According to r2SCAN+rVV10, Pd3Te4 (R-3m) has a net magnetization of 0.00 μ_B/atom.
At the DFT (r2SCAN) level, CaY3 (P6_3/mmc) shows a net magnetization of 0.00 μ_B/atom.
At the r2SCAN+rVV10 level, Br2Cl2Zr (P2/c) shows a net magnetization of 0.00 μ_B/atom.
According to r2SCAN+rVV10, Al2NSc4 (Cmmm) has a net magnetization of 0.00 μ_B/atom.
At the DFT (r2SCAN) level, LaYIn6 (P4/mmm) shows a net magnetization of 0.00 μ_B/atom.
At the DFT (r2SCAN) level, LiCaSi2 (Pnma) shows a net magnetization of 0.00 μ_B/atom.
According to DFT (r2SCAN), Cu5Ga3La2 (Pm) has a net magnetization of 0.00 μ_B/atom.
According to HSEsol, In2Se2S (I41md) has a net magnetization of 0.00 μ_B/atom.